Computed values

Zr3SiS4 in R-3m by r²SCAN → V/N 22.9 Å3/atom
Ba3PtZrS6 in Cc, No. 9 by r²SCAN → V/N 26.4 Å3/atom
MgMo9Zn7Al18Ge in P1 by r²SCAN → V/N 15.2 Å3/atom
IrSiS in P2_1/c, No. 14 by r2SCANh → V/N 15.8 Å3/atom
TlTa6Se8 in P-6, No. 174 by r²SCAN → V/N 20.6 Å3/atom
NaCaAu2As2 in P-6m2, No. 187 by r²SCAN → V/N 22.9 Å3/atom
TaW7 in Im-3m, No. 229 by r²SCAN → V/N 16.1 Å3/atom
Sr2Be2O3Te in P-6 by HSE06 → V/N 19.1 Å3/atom
NbSiP in C2/m, No. 12 by r²SCAN → V/N 15.7 Å3/atom
Ir13Ga12Si16 in Pm-3m, No. 221 by r²SCAN → V/N 15.1 Å3/atom
GaO in R-3m, No. 166 by rev-vdW-DF2 → V/N 13.2 Å3/atom
CsMgSiTe3 in C2/m by r2SCAN+rVV10 → V/N 35.9 Å3/atom